DFT results

MoOCl4 adsorbed on H-terminated Si(111), with one H on each top Si atom, coverage 0.87 × 10¹⁴ cm⁻², molecular state by r²SCAN+rVV10 (remark: the gap nearly closes, so it's sensitive to the cell and method) => smallest interatomic distance between non-bonded adsorbate Mo and surface H atoms 2.72 angstrom, largest change in molybdenum-chlorine bond length on adsorption 0.027 angstrom, largest change in molybdenum-oxygen bond length on adsorption -0.003 angstrom